Cd4SeTe3 (space group P3m1), -2% biaxial strain in the (0001) plane by bond-order (force field) => energy difference ΔE with respect to the unstrained lattice 6.071 meV per atom, mean biaxial stress (tension positive) -1.463 GPa
SnSi7C8 (space group R3m), +1% biaxial strain in the (0001) plane, other dimensions held by PET-OMat-S+D3(BJ) (machine-learned potential) => energy difference ΔE with respect to the unstrained lattice 3.470 meV per atom, mean biaxial stress (tension positive) 5.019 GPa
Hf3Zr2C4N (space group Cm), -2% biaxial strain in the (100) plane by PET-OMat-S (machine-learned potential) => energy difference ΔE with respect to the unstrained lattice 16.30 meV per atom, mean biaxial stress (tension positive) -10.79 GPa
Sc2MnSe4 (space group Fd-3m), -4.5% uniaxial strain along [001], other dimensions held by SevenNet-l3i5 (machine-learned potential) => energy difference ΔE with respect to the unstrained lattice 11.55 meV per atom, axial stress under uniaxial loading (tensile positive) -3.186 GPa